Crystal & System & Method & Remark & Segregation energy from the film's middle (negative if favorable) [eV per Mg] \\
\hline
free-standing HfO$_2$ slab (parent phase: tetragonal P42/nmc, orientation: (101), cation layers: 6) & orientation given for a 3.6 × 3.6 × 5.2 Å bulk cell, uncapped, magnesium doping in the second cation plane, 1 Mg in place of Hf with 1 oxygen vacancy per 45 Å² cell & r2SCAN+rVV10 & this method missed its lab check; the doped film is only metastable; includes the doped film's leaving its phase with the dopants in the middle & 0.482 \\